First-principles data

rhombohedral RbPrSe2(0001) with an A15 Nb3Te(111) overlayer was studied in r2SCAN+rVV10, where its shortest interatomic distance across the interface equals 3.52 angstrom and its interfacial dipole shift equals 1.63 eV.
rhombohedral Ge4As2Te7(0001) with an orthorhombic Ni3B(010) overlayer was studied in r2SCAN+rVV10, where its shortest interatomic distance across the interface equals 2.24 angstrom and its interfacial dipole shift equals 0.28 eV.
I4/mmm Hf3Te2(001) on R-3 ZnGeO3(0001) was studied in r2SCAN+rVV10, where its shortest interatomic distance across the interface equals 2.83 angstrom and its interfacial dipole shift equals -0.61 eV.
Within r2SCAN+rVV10, tetragonal BaSrTi2O6(100) [perovskite (110)] with a tetragonal MoSi2(001) overlayer is found to have a shortest interatomic distance across the interface of 1.66 angstrom and an interfacial dipole shift of 0.83 eV.
Within r2SCAN+rVV10, Fm-3m ZrN(100) on R-3m YOF(0001) is found to have a shortest interatomic distance across the interface of 2.30 angstrom and an interfacial dipole shift of 0.29 eV.
orthorhombic YF3(010) with a 413 MAX phase AlTi4N3(0001) overlayer was studied in r2SCAN+rVV10, where its shortest interatomic distance across the interface equals 2.06 angstrom and its interfacial dipole shift equals 1.41 eV.
Within r2SCAN+rVV10, rhombohedral CaSnF6(01-12) with a tetragonal Mo3B2(100) overlayer is found to have a shortest interatomic distance across the interface of 1.99 angstrom and an interfacial dipole shift of 0.53 eV.
Within r2SCAN+rVV10, cubic Mg2Sn(111) with a cubic TmMg(110) overlayer is found to have a shortest interatomic distance across the interface of 2.80 angstrom and an interfacial dipole shift of 0.78 eV.